Calculated properties

Crystal & Space group & Method & Result \\
\hline
TlHgIrCl$_6$ & P312 & r2SCAN+rVV10 & average Bader volume per Tl atom 32.4 Å³; average Bader volume per Hg atom 20.9 Å³; average Bader volume per Ir atom 14.7 Å³; average Bader volume per Cl atom 29.3 Å³ \\
La$_3$Fe$_2$C$_6$ & P2$_1$/m & r²SCAN & average Bader volume per La atom 21.0 Å³; average Bader volume per Fe atom 13.9 Å³; average Bader volume per C atom 12.4 Å³ \\
K$_6$FeF$_{12}$ & R$\bar{3}$ & r2SCAN+U & average Bader volume per K atom 19.4 Å³; average Bader volume per Fe atom 7.3 Å³; average Bader volume per F atom 16.8 Å³ \\
FeIr$_2$ & Cmcm & r²SCAN & average Bader volume per Fe atom 9.4 Å³; average Bader volume per Ir atom 15.7 Å³ \\
Na$_2$BaCoV$_2$O$_8$ & P$\bar{3}$ & r2SCAN+U & average Bader volume per Na atom 8.4 Å³; average Bader volume per Ba atom 23.4 Å³; average Bader volume per Co atom 9.0 Å³; average Bader volume per V atom 7.4 Å³; average Bader volume per O atom 15.3 Å³ \\
Ti$_6$InSn & Amm2 & r²SCAN & average Bader volume per Ti atom 14.9 Å³; average Bader volume per In atom 26.9 Å³; average Bader volume per Sn atom 28.8 Å³ \\
Ta2NiS4 & P-3m1 & r2SCAN+rVV10 & average Bader volume per Ni atom 9.8 Å³; average Bader volume per Ta atom 13.0 Å³; average Bader volume per S atom 19.9 Å³ \\
C$_{13}$H$_{14}$FeO$_5$ & P$\bar{1}$ & r2SCAN+rVV10 & average Bader volume per Fe atom 9.1 Å³; average Bader volume per H atom 6.5 Å³; average Bader volume per C atom 8.7 Å³; average Bader volume per O atom 18.5 Å³ \\
Mn$_4$Nb$_2$O$_9$ & P$\bar{3}$c1 & r2SCAN+U & average Bader volume per Mn atom 10.0 Å³; average Bader volume per Nb atom 9.3 Å³; average Bader volume per O atom 13.0 Å³ \\
NaNiCo2F8 & Cmmm & r2SCAN+U & average Bader volume per Na atom 7.3 Å³; average Bader volume per Ni atom 8.8 Å³; average Bader volume per Co atom 8.4 Å³; average Bader volume per F atom 13.4 Å³ \\
RbCaCoCl5 & C2/c & r2SCAN+U+rVV10 & average Bader volume per Rb atom 28.6 Å³; average Bader volume per Ca atom 13.1 Å³; average Bader volume per Co atom 13.1 Å³; average Bader volume per Cl atom 35.2 Å³ \\
Cs$_3$LaTe$_2$O$_9$ & P6$_3$/mmc & r²SCAN & average Bader volume per Cs atom 30.2 Å³; average Bader volume per La atom 18.8 Å³; average Bader volume per Te atom 9.0 Å³; average Bader volume per O atom 14.8 Å³ \\
Pd$_6$SnBi & P4/mmm & r²SCAN & average Bader volume per Pd atom 16.4 Å³; average Bader volume per Sn atom 15.6 Å³; average Bader volume per Bi atom 18.8 Å³ \\
SrCa$_4$Rh$_2$ & Ima2 & r²SCAN & average Bader volume per Sr atom 29.4 Å³; average Bader volume per Ca atom 22.9 Å³; average Bader volume per Rh atom 49.4 Å³ \\
Hf$_2$TiZnN & P4/mmm & r²SCAN & average Bader volume per Hf atom 16.1 Å³; average Bader volume per Ti atom 12.4 Å³; average Bader volume per Zn atom 22.2 Å³; average Bader volume per N atom 11.7 Å³ \\
Gd$_5$Sn$_3$O & I4/mcm & r²SCAN & average Bader volume per Gd atom 20.9 Å³; average Bader volume per Sn atom 39.9 Å³; average Bader volume per O atom 13.9 Å³ \\
La$_2$Pt$_5$Zn$_5$ & Pmmm & r²SCAN & average Bader volume per La atom 21.4 Å³; average Bader volume per Pt atom 21.1 Å³; average Bader volume per Zn atom 13.9 Å³ \\
Fe$_4$Rh$_2$Ir$_3$ & C2/m & r²SCAN & average Bader volume per Fe atom 9.8 Å³; average Bader volume per Rh atom 14.8 Å³; average Bader volume per Ir atom 16.9 Å³ \\
GaPSe$_4$ & P2$_1$/c & r2SCAN+rVV10 & average Bader volume per Ga atom 14.2 Å³; average Bader volume per P atom 15.1 Å³; average Bader volume per Se atom 32.3 Å³ \\
Ba12Pd5O2 & C2/m & r²SCAN & average Bader volume per Ba atom 35.6 Å³; average Bader volume per Pd atom 46.4 Å³; average Bader volume per O atom 18.2 Å³ \\
Sr$_4$Ti$_3$TaO$_{12}$ & Im$\bar{3}$m & r2SCAN+U & average Bader volume per Sr atom 15.8 Å³; average Bader volume per Ti atom 6.9 Å³; average Bader volume per Ta atom 8.7 Å³; average Bader volume per O atom 12.8 Å³ \\
AgCuGa$_2$Se$_4$ & I$\bar{4}$ & r²SCAN & average Bader volume per Ag atom 22.8 Å³; average Bader volume per Cu atom 15.7 Å³; average Bader volume per Ga atom 14.9 Å³; average Bader volume per Se atom 29.6 Å³ \\
C$_{16}$H$_{16}$CuN$_2$O$_{10}$ & P$\bar{1}$ & r2SCAN+rVV10 & average Bader volume per N atom 6.7 Å³; average Bader volume per H atom 5.7 Å³; average Bader volume per Cu atom 9.0 Å³; average Bader volume per C atom 9.4 Å³; average Bader volume per O atom 15.3 Å³ \\
Sc3HfAl8 & R3m & r²SCAN & average Bader volume per Sc atom 12.6 Å³; average Bader volume per Hf atom 19.1 Å³; average Bader volume per Al atom 19.5 Å³ \\
Rb$_4$RhSbCl$_{12}$ & P4/mmm & r2SCAN+rVV10 & average Bader volume per Rb atom 26.7 Å³; average Bader volume per Rh atom 13.2 Å³; average Bader volume per Sb atom 12.2 Å³; average Bader volume per Cl atom 29.4 Å³ \\
MoPd$_3$ & R$\bar{3}$m & r²SCAN & average Bader volume per Mo atom 14.0 Å³; average Bader volume per Pd atom 15.3 Å³ \\
Sr$_2$PtCu$_3$Ge$_4$ & P$\bar{4}$m2 & r²SCAN & average Bader volume per Sr atom 17.8 Å³; average Bader volume per Pt atom 23.7 Å³; average Bader volume per Cu atom 15.8 Å³; average Bader volume per Ge atom 20.2 Å³ \\
La$_2$RuPN & P4/nmm & r²SCAN & average Bader volume per La atom 23.5 Å³; average Bader volume per Ru atom 15.3 Å³; average Bader volume per P atom 19.1 Å³; average Bader volume per N atom 18.2 Å³ \\
GeI$_2$ & P6$_3$mc & r2SCAN+rVV10 & average Bader volume per Ge atom 19.2 Å³; average Bader volume per I atom 43.7 Å³ \\
Ca2Pd7 & R-3m & r²SCAN & average Bader volume per Ca atom 13.6 Å³; average Bader volume per Pd atom 19.5 Å³ \\
Hf$_3$Si & Pm$\bar{3}$n & r²SCAN & average Bader volume per Hf atom 17.8 Å³; average Bader volume per Si atom 24.1 Å³ \\
Pm$_3$FeO$_6$ & Cmc2$_1$ & r2SCAN+U & average Bader volume per Pm atom 16.0 Å³; average Bader volume per Fe atom 10.3 Å³; average Bader volume per O atom 14.7 Å³ \\